First-principles data

CdI2-type HfTe2, +1.2% shear strain between [11-20] and [0001]
functional: r2SCAN+D3(BJ)
⟨d_NN⟩: 2.876 Å
shortest Te–X distance (X in the first shell): 2.876 Å
largest Te–ligand distance in the first coordination shell: 2.879 Å

Ta2MoS6, two-dimensional (2D) nanosheet
functional: DFT-r2SCAN
⟨d_NN⟩: 2.436 Å
thickness between the outermost atoms: 3.087 Å
cell length a: 5.709 Å
⟨d⟩ from the Ta site to its 6 NNs: 2.461 Å

hexagonal InGaO3, +0.75% shear strain between [1-100] and [0001]
functional: DFT-HSE06
⟨d_NN⟩: 1.989 Å
shortest O–X distance (X in the first shell): 1.917 Å
largest O–ligand distance in the first coordination shell: 2.191 Å

monoclinic Fe3Co2Ni7 (space group No. 5), +2% biaxial strain in the (001) plane, other dimensions held
functional: DFT-PBEsol
⟨d_NN⟩: 2.467 Å
shortest Ni–X distance (X in the first shell): 2.470 Å
largest Ni–ligand distance in the first coordination shell: 2.528 Å